cubic GaAs in F$\bar{4}$3m, #216 (in tension along [221], other stresses relaxed) was studied in DFT-r2SCAN, where its separation of the gallium–arsenic neighbours most extended by the load at 0% applied tensile strain equals 2.455 Å, its separation of the gallium–arsenic neighbours most extended by the load at 1% applied tensile strain equals 2.468 Å, its separation of the gallium–arsenic neighbours most extended by the load at 2.5% applied tensile strain equals 2.489 Å, its separation of the gallium–arsenic neighbours most extended by the load at 5% applied tensile strain equals 2.526 Å, its separation of the gallium–arsenic neighbours most extended by the load at 7.5% applied tensile strain equals 2.566 Å and its separation of the gallium–arsenic neighbours most extended by the load at 10% applied tensile strain equals 2.613 Å.